a learned potential, quasi-harmonic to first order, on a structure that the potential relaxed and DFT didn't predicts that Ag₂SnTe₃ (Immm) has a mean linear thermal expansion at 300 K by a learned potential of 22.1 10⁻⁶/K, a mean Grüneisen parameter at 300 K by a learned potential of 2.61, a thermal pressure coefficient at 300 K by a learned potential of 4.12 MPa/K, a thermal expansion along a at 300 K by a learned potential of 21.0 10⁻⁶/K, a thermal expansion along b at 300 K by a learned potential of 21.3 10⁻⁶/K and a thermal expansion along c at 300 K by a learned potential of 24.1 10⁻⁶/K.
a learned potential, quasi-harmonic to first order, on a structure that the potential relaxed and DFT didn't predicts that MgReN3 (Cc) has a mean linear thermal expansion at 300 K by a learned potential of 0.7 10⁻⁶/K, a mean linear thermal expansion from 300 to 1000 K by a learned potential of 2.3 10⁻⁶/K, a mean Grüneisen parameter at 300 K by a learned potential of 0.080 and a thermal pressure coefficient at 300 K by a learned potential of 0.14 MPa/K.
a learned potential, quasi-harmonic to first order, on a structure that the potential relaxed and DFT didn't gives Mg₃VO₄ (Pm3̄m) a mean linear thermal expansion at 300 K by a learned potential of 9.6 10⁻⁶/K, a mean linear thermal expansion from 300 to 1000 K by a learned potential of 11.8 10⁻⁶/K, a mean Grüneisen parameter at 300 K by a learned potential of 1.51, a thermal pressure coefficient at 300 K by a learned potential of 4.91 MPa/K, a thermal expansion along a at 300 K by a learned potential of 9.6 10⁻⁶/K and a thermal expansion along b at 300 K by a learned potential of 9.6 10⁻⁶/K.
a learned potential, quasi-harmonic to first order, on a structure that the potential relaxed and DFT didn't gives Ni₁₁Ir (P4/mmm) a mean linear thermal expansion at 300 K by a learned potential of 10.9 10⁻⁶/K, a mean linear thermal expansion from 300 to 1000 K by a learned potential of 11.5 10⁻⁶/K, a mean Grüneisen parameter at 300 K by a learned potential of 1.90, a thermal pressure coefficient at 300 K by a learned potential of 6.59 MPa/K, a thermal expansion along a at 300 K by a learned potential of 12.1 10⁻⁶/K and a thermal expansion along b at 300 K by a learned potential of 12.1 10⁻⁶/K.